r2SCAN+rVV10 predicts that BF3 adsorbed on bare RuAl(110) (coverage 1.00 per nm², intact) has a d_min(B_ads-Ru_surf) of 2.43 Å, a d_min(F_ads-Ru_surf) of 2.41 Å, a d_min(F_ads-Al_surf) of 2.10 Å and a largest change in B-F bond length on adsorption of 0.127 Å.
rev-vdW-DF2 predicts that the BHF₂/Ru(0001) adsorption system has a d_min(B–Ru), adsorbate B to surface Ru of 2.15 Å, a d_min(H–Ru), adsorbate H to surface Ru of 1.69 Å, a longest F–B bond in the adsorbed species of 1.38 Å and a d(B–H) in the adsorbate of 1.50 Å.